First-principles data

| Crystal | Symmetry | Case | Functional | Remark | Conduction band minimum below the vacuum level [eV] |
|---|---|---|---|---|---|
| Al5C3N | P63/mmc | (10-12) slab, top layer a half-occupied layer of Al, then Al, a half-occupied layer of N, C, a half-occupied layer of Al and Al, from the bulk band edges | hybrid DFT (HSE06) | - | 1.9 |
| LiNdTi2O6 | Pmc21 | (100) slab, top layer a half-occupied layer of LiO, then O, from the bulk band edges | DFT (r2SCAN) | 4f levels left out | 4.0 |